Simulation summary

orthorhombic TaNbSi (space group #69) was studied in r2SCAN (remark: metallic, and in good metals electrons carry most of the heat), where its electronic heat conductivity λe at 300 K by the Wiedemann–Franz–Lorenz law equals 18 W/(m K), its K/G equals 1.85, its speed of longitudinal sound waves equals 5.98 km/s, its transverse sound velocity equals 3.35 km/s, its average sound speed v_avg equals 3.73 km/s, its Debye temperature TD equals 440 K and its theoretical minimum κL equals 1.1 W/(m K).

Within r2SCAN, monoclinic WMo (space group #11) (remark: metallic, and in good metals electrons carry most of the heat) is found to have an electronic heat conductivity λe at 300 K by the Wiedemann–Franz–Lorenz law of 130 W/(m K), a K/G of 2.07, a speed of longitudinal sound waves of 5.76 km/s, a transverse sound velocity of 3.12 km/s, an average sound speed v_avg of 3.48 km/s, a Debye temperature TD of 414 K and a theoretical minimum κL of 1.1 W/(m K).

NiP (space group Pbca) was studied in r2SCAN (remark: metallic, and in good metals electrons carry most of the heat), where its electronic heat conductivity λe at 300 K by the Wiedemann–Franz–Lorenz law equals 17 W/(m K), its K/G equals 2.07, its speed of longitudinal sound waves equals 6.72 km/s, its transverse sound velocity equals 3.64 km/s, its average sound speed v_avg equals 4.07 km/s, its Debye temperature TD equals 522 K and its theoretical minimum κL equals 1.4 W/(m K).

Within r2SCAN, FeNi3 (space group Pmmn) (remark: metallic, and in good metals electrons carry most of the heat) is found to have an electronic thermal conductivity at 300 K from the Wiedemann–Franz law (PBEsol) of 270 W/(m K), a K/G of 2.16, a speed of longitudinal sound waves of 6.17 km/s, a transverse sound velocity of 3.30 km/s, an average sound speed v_avg of 3.69 km/s, a Debye temperature TD of 496 K and a theoretical minimum κL of 1.5 W/(m K). Measurements on FeNi3 (phase not stated) find a Debye temperature of 400 K (calorimetric, approximate value, specific heat).